{"formula": "tetragonal TaVRh6", "sg": "#123", "case": "point defect Ti_Ta, 1 out of 4", "xc": "r²SCAN", "substitutional energy [eV]": -0.29}
{"formula": "tetragonal Fe4CoNi3", "sg": "#139", "case": "point defect Ag_Ni (next to 2 Co, 8 Fe and 2 Ni), 1 out of 12", "xc": "GAM", "remark": "doubtful: it includes the strain energy of another functional's geometry", "substitutional energy [eV]": 1.62}
{"formula": "rhombohedral Li2NiO6I", "sg": "#146", "case": "point defect Co_Ni, 1 out of 4", "xc": "PBEsol", "remark": "doubtful", "substitutional energy [eV]": -0.80}
{"formula": "Ga5Al3Sb8", "sg": "Cm", "case": "Ge substituting for Al (site 2 of 3), 1 in 6", "xc": "r2SCAN+SOC", "remark": "doubtful: it includes the strain energy of another functional's geometry", "substitutional energy [eV]": 1.29}
{"formula": "tetragonal TaN (tantalum nitride)", "sg": "#109", "case": "point defect S_N, 1 out of 18", "xc": "PBEsol", "substitutional energy [eV]": 2.86}
{"formula": "1T-platinum ditelluride", "case": "point defect Ge_Te, 1 out of 18", "xc": "PBEsol", "substitutional energy [eV]": 0.23}
{"formula": "BaSrGe3", "sg": "C2/c", "case": "Sn substituting for Ge (site 2 of 3), 1 in 18", "xc": "PET-OMat-S (machine-learned potential)", "substitutional energy [eV]": 0.07}
{"formula": "tetragonal KHBr2", "sg": "#140", "case": "point defect S_Br, 1 out of 16", "xc": "PET-OMat-S (machine-learned potential)", "substitutional energy [eV]": 1.71}
{"formula": "rhombohedral Na2AgTlF6", "sg": "#146", "case": "point defect Sn_Tl, 1 out of 4", "xc": "HSE06", "remark": "doubtful: it includes the strain energy of another functional's geometry", "substitutional energy [eV]": -2.16}
{"formula": "Cd3ZnS2Te2", "sg": "Pmm2", "case": "I substituting for Te (next to 2 Cd and 2 Zn), 1 in 8", "xc": "PBEsol+D3(BJ)", "remark": "doubtful: it includes the strain energy of another functional's geometry", "substitutional energy [eV]": 0.39}
{"formula": "3R-silver indium oxide", "case": "substitutional vanadium impurity at the indium site, 1 out of 7", "xc": "HSE06", "remark": "doubtful: it includes the strain energy of another functional's geometry", "substitutional energy [eV]": -2.64}
{"formula": "hP12-tungsten diboride", "sg": "#194", "case": "point defect Co_W, 1 out of 16", "xc": "HSE06", "remark": "doubtful", "substitutional energy [eV]": 1.67}